crystal	space group	system	functional	result
Sc4Bi3Se	Cmmm	-	r2SCAN	density 7.22 g/cm³; energy above competing phases 46 meV/atom; cohesive energy 4.24 eV/atom; states at Fermi level 0.34 per eV per atom
BaBe(PO4)F	Cc	-	G0W0 from r2SCAN	calculated band gap by G0W0 9.78 eV
Zr7VPd16Ga8	Fm-3m	no spin	r2SCAN	density 9.43 g/cm³; cohesive energy 4.84 eV/atom; states at Fermi level 0.665 per eV per atom
Nb2CrB2	P4/mbm	-	r2SCAN	shear modulus 201 GPa; Young's modulus 483 GPa
Sr2Bi3	Pnna	-	r2SCAN	bulk modulus 35 GPa
Zr2I3Cl3	Amm2	-	HSE06	calculated band gap 0.81 eV
TeSeO4	Ima2	-	r2SCAN	shear modulus 22 GPa; Young's modulus 56 GPa
Sc3Co2Ga9	Immm	-	r2SCAN	largest atomic moment 0.96 μB; magnetisation 0.00 T; size of the spin polarisation at Fermi level 0.00 %; lead of parallel spins over the best other order -24 meV per magnetic atom